Calculated properties

We ran MACE-MPA-0 (machine-learned potential) on CuPt-ordered GaP<sub>0.5</sub>As<sub>0.5</sub> [R3m, No. 160] ((0001) plane strained biaxially by -0.5%) and found that its strain energy is 0.555 meV atom⁻¹ and its average in-plane stress (tensile positive) is -0.807 GPa.
We ran PET-OMat-S+D3(BJ) (machine-learned potential) on half-Heusler NbFeBi [F-43m, No. 216] and found that its average volume per atom is 18.2 A^3/atom.
When intermetallic CoCu<sub>5</sub> [P4/mmm, No. 123] is calculated with MEAM (force field), the average volume per atom is 11.7 A^3/atom.
When Cd2 Cs2 O1 Se2 [C2/m, No. 12] is calculated with DFT-LDA, the conduction-band effective mass is 0.20 m_e.